* SrCaCd2P3 [#8]: PBEsol+D3(BJ) (remark: doubtful: it includes the strain energy of another functional's geometry) mixing enthalpy with respect to C2/m Sr2Cd2P3 and C2/m Ca2Cd2P3 7.198 meV per atom
* Sr3CaCd4P6 [Cm]: HSE06 mixing enthalpy with respect to C2/m Sr2Cd2P3 and C2/m Ca2Cd2P3 8.612 meV per atom